Relaxed structures from a DFT study of Ru(EtCp)2 adsorbed on β-Si3N4(0001) with 6.0 F and 6.0 NH per nm²

They can include metastable forms and reference structures, such as a clean host or a free molecule. Learned potentials proposed many of the starting structures, and made any amorphous part.

A slab (C14F9H45N60RuSi45), relaxed in r2SCAN+rVV10 with the first 60 atoms held:
174
Lattice="13.1581 0 0 -6.5791 11.3953 0 0 0 32" pbc="T T F"
H 10.907 0.976 5
H 6.859 1.361 5
H 1.971 1.461 5
H 4.328 4.775 5
H 0.28 5.159 5
H 8.55 5.26 5
H -2.251 8.573 5
H 6.859 8.957 5
H 1.971 9.058 5
H 4.546 1.866 5.36
H -0.657 2.727 5.36
H 9.268 3.005 5.359
H -2.033 5.664 5.36
H 5.922 6.525 5.36
H 2.689 6.803 5.359
H 4.546 9.463 5.36
H -0.657 10.323 5.36
H -3.89 10.602 5.359
N 8.772 0 6.197
Si 10.487 0.212 6.197
Si 7.731 1.379 6.197
Si 1.52 2.207 6.197
N -0.203 2.392 6.197
N 4.609 2.426 6.197
N 8.752 2.779 6.197
N 2.193 3.798 6.197
Si 3.908 4.011 6.197
Si 1.152 5.177 6.197
Si 8.099 6.006 6.197
N -1.97 6.225 6.197
N 6.376 6.191 6.197
N 2.173 6.577 6.197
N -4.386 7.597 6.197
Si -2.672 7.809 6.197
Si 7.731 8.975 6.197
Si 1.52 9.804 6.197
N -0.203 9.989 6.197
N 4.609 10.023 6.197
N -4.406 10.375 6.197
N 4.386 0 7.649
N 10.985 1.02 7.649
N 1.97 1.372 7.649
N 6.782 1.406 7.649
Si 5.059 1.591 7.649
Si -1.152 2.42 7.649
Si 9.251 3.586 7.649
N -2.193 3.799 7.649
N 4.406 4.818 7.649
N 0.203 5.205 7.649
N 8.549 5.171 7.649
Si -1.52 5.389 7.649
Si 5.427 6.218 7.649
Si 2.672 7.384 7.649
N 4.386 7.597 7.649
N -2.173 8.617 7.649
N 1.97 8.969 7.649
N 6.782 9.003 7.649
Si 5.059 9.188 7.649
Si -1.152 10.017 7.649
Si -3.908 11.183 7.649
N 8.773 0 9.104
Si 10.489 0.203 9.093
Si 7.739 1.386 9.093
Si 1.509 2.211 9.094
N -0.219 2.387 9.107
N 4.621 2.416 9.104
N 8.756 2.795 9.104
N 2.192 3.798 9.104
Si 3.909 4 9.093
Si 1.158 5.183 9.092
Si 8.089 6.009 9.091
N -1.957 6.214 9.107
N 6.361 6.184 9.104
N 2.175 6.591 9.102
N -4.386 7.596 9.104
Si -2.67 7.798 9.09
Si 7.739 8.982 9.092
Si 1.51 9.808 9.092
N -0.218 9.985 9.103
N 4.621 10.013 9.103
N -4.404 10.392 9.105
N 10.951 1.025 10.539
N 1.996 1.401 10.538
N 6.793 1.373 10.537
N 4.371 4.824 10.537
N 0.214 5.17 10.538
N 8.574 5.197 10.533
N -2.212 8.63 10.53
N 1.993 8.993 10.535
N 6.794 8.967 10.536
Si 5.077 1.59 10.572
Si -1.162 2.404 10.576
Si 9.244 3.601 10.572
Si -1.502 5.389 10.579
Si 5.416 6.203 10.569
Si 2.667 7.4 10.566
Si 5.077 9.181 10.566
Si -1.163 10.005 10.569
Si -3.914 11.2 10.571
N 4.386 0.002 10.674
N -2.193 3.799 10.678
N 4.387 7.594 10.664
N 4.613 2.5 11.947
N 8.695 2.736 11.944
N 6.436 6.156 11.943
N 2.118 6.541 11.941
N -0.141 9.95 11.943
N 4.608 10.083 11.941
N -4.473 10.343 11.945
Si 10.467 0.217 11.981
Si 7.73 1.347 11.981
Si 1.543 2.217 11.985
N -0.143 2.35 11.952
Si 3.885 4.028 11.983
Si 1.153 5.153 11.979
Si 8.123 6.017 11.976
N -1.96 6.309 11.952
Si -2.693 7.833 11.974
Si 7.726 8.949 11.981
Si 1.545 9.811 11.981
N 2.193 3.798 12.138
N -4.386 7.598 12.137
N 2.194 11.39 12.134
H 4.638 1.975 12.812
H -0.618 2.527 12.832
H 9.189 2.966 12.8
H -1.908 5.82 12.841
H 5.972 6.377 12.815
H 2.556 6.828 12.808
H 4.644 9.564 12.81
H -0.606 10.198 12.808
H -4.033 10.627 12.812
F 8.611 5.186 13.239
F -2.235 8.693 13.237
F 10.941 1.033 13.26
F 6.771 1.326 13.255
F 2.043 1.401 13.26
F 4.347 4.869 13.258
F 0.202 5.157 13.256
F 6.772 8.928 13.259
F 2.037 8.989 13.256
H -2.257 3.955 13.592
C 10.884 3.66 14.631
H -3.637 7.278 14.855
H 8.696 3.366 15.054
H -0.105 3.665 15.183
H 7.187 7.126 15.277
H -0.973 7.369 15.28
C 9.72 3.335 15.397
C -1.13 3.484 15.47
H 7.377 5.382 15.469
C -3.133 7.038 15.778
C 7.072 6.296 15.979
C -1.722 7.084 16.003
H 6.013 6.218 16.23
Ru -2.423 5.038 16.293
C 10.153 2.974 16.707
C -1.577 3.064 16.762
C -3.776 6.617 16.985
H 1.243 3.022 17.074
C 7.909 6.521 17.233
C -1.484 6.696 17.357
H 9.515 2.68 17.526
H 7.582 7.447 17.722
H -0.521 6.642 17.84
H -0.607 1.603 17.948
C -0.724 2.694 17.935
C 0.653 3.345 17.933
H 0.564 4.432 17.888
H 7.725 5.718 17.954
C -2.746 6.406 17.958
H 1.209 3.08 18.833
H -1.26 2.952 18.853
H -2.906 6.087 18.977

A slab (C14F9H45N60RuSi45), relaxed in r2SCAN+rVV10 with the first 60 atoms held:
174
Lattice="13.1581 0 0 -6.5791 11.3953 0 0 0 32" pbc="T T F"
H 10.907 0.976 5
H 6.859 1.361 5
H 1.971 1.461 5
H 4.328 4.775 5
H 0.28 5.159 5
H 8.55 5.26 5
H -2.251 8.573 5
H 6.859 8.957 5
H 1.971 9.058 5
H 4.546 1.866 5.36
H -0.657 2.727 5.36
H 9.268 3.005 5.359
H -2.033 5.664 5.36
H 5.922 6.525 5.36
H 2.689 6.803 5.359
H 4.546 9.463 5.36
H -0.657 10.323 5.36
H -3.89 10.602 5.359
N 8.772 0 6.197
Si 10.487 0.212 6.197
Si 7.731 1.379 6.197
Si 1.52 2.207 6.197
N -0.203 2.392 6.197
N 4.609 2.426 6.197
N 8.752 2.779 6.197
N 2.193 3.798 6.197
Si 3.908 4.011 6.197
Si 1.152 5.177 6.197
Si 8.099 6.006 6.197
N -1.97 6.225 6.197
N 6.376 6.191 6.197
N 2.173 6.577 6.197
N -4.386 7.597 6.197
Si -2.672 7.809 6.197
Si 7.731 8.975 6.197
Si 1.52 9.804 6.197
N -0.203 9.989 6.197
N 4.609 10.023 6.197
N -4.406 10.375 6.197
N 4.386 0 7.649
N 10.985 1.02 7.649
N 1.97 1.372 7.649
N 6.782 1.406 7.649
Si 5.059 1.591 7.649
Si -1.152 2.42 7.649
Si 9.251 3.586 7.649
N -2.193 3.799 7.649
N 4.406 4.818 7.649
N 0.203 5.205 7.649
N 8.549 5.171 7.649
Si -1.52 5.389 7.649
Si 5.427 6.218 7.649
Si 2.672 7.384 7.649
N 4.386 7.597 7.649
N -2.173 8.617 7.649
N 1.97 8.969 7.649
N 6.782 9.003 7.649
Si 5.059 9.188 7.649
Si -1.152 10.017 7.649
Si -3.908 11.183 7.649
N 8.771 -0.001 9.103
Si 10.487 0.203 9.091
Si 7.739 1.385 9.092
Si 1.51 2.212 9.092
N -0.219 2.389 9.104
N 4.619 2.414 9.103
N 8.754 2.795 9.105
N 2.192 3.799 9.104
Si 3.909 4 9.092
Si 1.16 5.186 9.093
Si 8.087 6.008 9.094
N -1.958 6.214 9.104
N 6.36 6.185 9.106
N 2.176 6.594 9.104
N -4.387 7.596 9.104
Si -2.671 7.798 9.092
Si 7.738 8.98 9.093
Si 1.51 9.806 9.093
N -0.219 9.981 9.104
N 4.621 10.014 9.105
N -4.405 10.389 9.103
N 10.943 1.035 10.532
N 1.992 1.396 10.535
N 6.792 1.37 10.535
N 4.373 4.822 10.536
N 0.215 5.177 10.539
N 8.571 5.198 10.54
N -2.21 8.622 10.537
N 1.993 8.994 10.539
N 6.793 8.966 10.538
Si 5.075 1.582 10.566
Si -1.164 2.408 10.569
Si 9.243 3.604 10.571
Si -1.502 5.389 10.572
Si 5.416 6.203 10.575
Si 2.666 7.399 10.574
Si 5.076 9.186 10.57
Si -1.165 10 10.568
Si -3.917 11.197 10.569
N -2.194 3.801 10.674
N 4.386 7.598 10.671
N -2.196 11.39 10.666
N -0.143 2.353 11.944
N 4.605 2.485 11.94
N 8.684 2.745 11.945
N -1.968 6.299 11.948
N -0.146 9.955 11.942
N 4.621 10.108 11.941
N -4.471 10.338 11.944
Si 10.462 0.236 11.977
Si 7.725 1.35 11.98
Si 1.544 2.216 11.98
Si 3.887 4.016 11.977
Si 1.155 5.152 11.981
Si 8.116 6.015 11.986
N 6.431 6.153 11.954
N 2.125 6.538 11.95
Si -2.697 7.825 11.982
Si 7.726 8.945 11.982
Si 1.54 9.816 11.981
N 8.771 0 12.131
N 2.193 3.795 12.129
N 8.769 7.594 12.139
H 4.639 1.967 12.809
H -0.608 2.594 12.811
H 9.12 3.032 12.813
H -1.95 5.77 12.811
H 5.954 6.362 12.826
H 2.633 6.759 12.802
H 4.73 9.62 12.82
H -0.613 10.19 12.809
H -4.032 10.625 12.81
F 10.925 1.083 13.246
F 6.772 1.327 13.259
F 2.039 1.395 13.255
F 4.364 4.831 13.252
F 0.193 5.127 13.256
F 8.617 5.197 13.261
F -2.237 8.668 13.256
F 6.769 8.933 13.26
F 2.012 9.002 13.266
H 4.196 8.297 14.239
H 1.733 3.804 14.945
C 4.16 7.435 14.884
H 1.958 7.038 15.065
H 3.402 10.31 15.136
C 2.973 6.767 15.322
H 6.321 7.048 15.341
H 9.12 0.443 15.351
C 5.284 6.773 15.47
H 3.16 3.012 15.6
C 3.176 11.104 15.849
C 2.213 3.485 15.87
H 10.692 0.204 16.109
C 3.356 5.689 16.185
H 1.581 2.731 16.343
C 4.784 5.698 16.265
C 2.445 4.677 16.8
H 5.38 5.003 16.839
H 1.523 10.088 16.784
H 1.489 5.149 17.042
Ru 4.013 7.582 17.048
C 2.481 10.527 17.076
H 5.412 10.1 17.529
H 2.875 4.335 17.745
C 3.271 9.493 17.814
H 2.243 11.342 17.772
C 4.693 9.433 17.98
C 2.716 8.417 18.581
H 1.663 8.193 18.665
C 5.006 8.333 18.836
H 5.995 8.031 19.145
C 3.78 7.704 19.21
H 3.68 6.842 19.851
